Computed values

According to r²SCAN, wurtzite Al$_{0.83}$Sc$_{0.17}$N doped with 4.17% Lu on the cation sites (unstressed, disorder represented by a single Al$_{38}$Sc$_8$Lu$_2$N$_{48}$ quasirandom cell) (remark: not checked against measurements) has a lattice constant a of 3.208 Å and a lattice constant c of 5.036 Å.
At the PBEsol level, polar orthorhombic (Pca21) ZrO$_2$ with Y on 6.25% of the cation sites and F on 3.12% of the anion sites (unstressed, disorder represented by a single Zr$_{30}$Y$_2$O$_{62}$F$_2$ quasirandom cell) (remark: not checked against measurements) shows a lattice constant a of 5.273 Å, a lattice constant b of 5.067 Å and a lattice constant c of 5.096 Å.
According to r²SCAN, wurtzite GaN with Mg on 8.33% of the cation sites and Ti on 8.33% of the cation sites ((0001) film at 0% biaxial strain, one quasi-random Ga40Mg4Ti4N48 cell) (remark: not checked against measurements) has a lattice constant a of 3.211 Å and a lattice constant c of 5.184 Å.
According to LDA, rock-salt AlN co-doped with 4.17 at.% Ca and 4.17 at.% Si (cation basis) (unstressed, disorder represented by a single Al$_{44}$Ca$_2$Si$_2$N$_{48}$ quasirandom cell) (remark: not checked against measurements) has a lattice constant a of 4.043 Å.